1. Lu8InAl7O24 [P-1]: PBE0 ΔHf -3.32 eV/atom
2. La6(NH2)2As5 [P21/c]: r2SCAN+D4 ΔHf -1.32 eV/atom
3. HfV2N3 [Immm]: r2SCAN ΔHf -1.50 eV/atom
4. InGeAsO6 [P321]: r2SCAN+rVV10 ΔHf -1.73 eV/atom
5. Ta5Ge3 [I4/mcm]: r2SCAN ΔHf -0.42 eV/atom
6. Ba5Ta4O14 [C2/m]: r2SCAN ΔHf -3.17 eV/atom
7. La4CuAu2As8 [P1]: r2SCAN ΔHf -0.99 eV/atom
8. Pb4Ru4O13 [Pmma]: r2SCAN ΔHf -1.23 eV/atom
9. NaSnP [R3m]: r2SCAN+rVV10 ΔHf -0.37 eV/atom
10. ScAs (scandium monoarsenide) [P6_3/mmc]: PBEsol ΔHf -1.38 eV/atom; vs expt.: ScAs (NaCl structure, Fm-3m): formation enthalpy = -65.2 kcal/mol, or -1.41 eV/atom
11. ReO2(AsO4) [P-1]: r2SCAN+rVV10 ΔHf -1.46 eV/atom
12. Co12Zn3InN3 [Amm2]: r2SCAN ΔHf 0.02 eV/atom
13. Hf4In3AlC2 [P-6m2]: r2SCAN+rVV10 ΔHf -0.59 eV/atom
14. NaGa5S8 [P-4]: r2SCAN+rVV10 ΔHf -0.85 eV/atom
15. CsTe2O6 [R-3m]: r2SCAN ΔHf -1.29 eV/atom
16. Zr2TiGe2C2 [P-3m1]: PBEsol ΔHf -0.71 eV/atom
17. ordered MgTe0.5Se0.5 [I-42d]: r2SCAN ΔHf -1.25 eV/atom
18. FeGa(AsO4)2 [P3_221]: r2SCAN+U ΔHf -1.63 eV/atom
19. Sn3SiO4(PO4)2 [P1]: r2SCAN ΔHf -2.19 eV/atom
20. LaB3C3 [Cmme]: r2SCAN ΔHf -0.30 eV/atom
21. ZnInS2Cl [I-4]: HSE06 ΔHf -0.93 eV/atom
22. MgZnSi2O6 [R3]: r2SCAN ΔHf -2.67 eV/atom
23. K8H3O [R-3m]: r2SCAN+rVV10 ΔHf -0.42 eV/atom
24. AgCoO2 (silver cobaltite) [P6_3/mmc]: r2SCAN+U+rVV10 ΔHf -0.93 eV/atom